Crystal, Space group, System, Method, Remark, Change in unrelaxed cleavage energy per Ti atom with respect to the pristine crystal [eV], Peak tensile stress in unrelaxed cleavage [GPa], Relative change in peak traction with respect to the pure crystal [%]
MoSi2, I4/mmm, "cleavage through a sheet of Ti on Mo sites in the (001) plane, C11b structure, 2.44 Ti per nm² or 1 per 4 primitive cells of the plane, neutral cell, cut between atomic planes 1.33 Å apart, with Si outermost on both sides", DFT (r2SCAN), not checked against measurements, -0.50, 33.8, -4.4